First-principles data

Formula, Space group, Case, Method, Remark, Result
Bi2RuFeO6, R3, -, WC, "doubtful: the average over energy may be far from the value at the Fermi level itself, and can even change the other way", DOS near E_F (about ±0.2 eV) 0.653 states/eV per atom; spin polarisation near the Fermi level 23.72 %
B2 AuZn, No. 221, -3.6% equibiaxial strain in (001), PBEsol, -, DOS near E_F (about ±0.2 eV) 0.237 states/eV per atom; average v_F 15.04 10⁵ m/s; average of the two in-plane principal stresses (tension taken as positive) -0.112 GPa
Pt5NiGe3Si, No. 38, uniaxial strain ε = -3% along [100], PBEsol, -, DOS near E_F (about ±0.2 eV) 0.428 states/eV per atom; energy relative to the unstrained structure 9.342 meV atom⁻¹; longitudinal stress in uniaxial tension (+) or compression (−) -6.394 GPa
HfMoS5, No. 107, -, LDA, -, DOS near E_F (about ±0.2 eV) 0.564 states/eV per atom
MoRu2Ni, No. 187, -, WC, -, DOS near E_F (about ±0.2 eV) 1.407 states/eV per atom; average v_F 2.860 10⁵ m/s
Y3PbC, No. 221, -, revPBE, -, DOS near E_F (about ±0.2 eV) 0.484 states/eV per atom
Al2B2N3As, No. 25, -, rev-vdW-DF2, -, DOS near E_F (about ±0.2 eV) 0.228 states/eV per atom
ordered PbSe0.5S0.5, No. 115, constrained to the Hg2SeS lattice, PBEsol, -, DOS near E_F (about ±0.2 eV) 0.274 states/eV per atom; average v_F 4.748 10⁵ m/s
PbSiCSn, No. 160, shear strain of +2.25% between the [1-100] and [0001] directions, optB86b-vdW, -, DOS near E_F (about ±0.2 eV) 0.356 states/eV per atom; average v_F 8.094 10⁵ m/s
Zr2Ni2Ge3Si, No. 6, shear strain of +5.4% between the [100] and [010] directions, PW91, -, DOS near E_F (about ±0.2 eV) 0.321 states/eV per atom
RhCuAl2, P4/mmm, -, PBE, -, DOS near E_F (about ±0.2 eV) 0.309 states/eV per atom; average v_F 7.156 10⁵ m/s; polycrystalline shear modulus in the Voigt-Reuss-Hill approximation 63.62 GPa; Young's modulus E in the Hill approximation 167.1 GPa; elastic stiffness constant C11 202.1 GPa; elastic stiffness constant C12 119.9 GPa
ordered CdSe0.5Te0.5, No. 187, -, WC, -, DOS near E_F (about ±0.2 eV) 0.164 states/eV per atom; average v_F 4.151 10⁵ m/s